First-principles data

When the (10-11) surface of PuS (R-3m) (ending in half a plane of S over Pu) is calculated with DFT-r2SCAN, the E_vac − EF is 4.3 eV. We ran DFT-r2SCAN on L12 NaPb3(111) surface (terminated by NaPb3 over NaPb3) and found that its E_vac − EF is 3.5 eV.